First-principles data

Crystal  Space group  Theory  Calculated E_g^dir [eV]
monoclinic AuScBaSe₃  P2₁/m, monoclinic  r2SCAN  0.388
monoclinic germanium tetrafluoride  C2/c, monoclinic  mTASK  8.818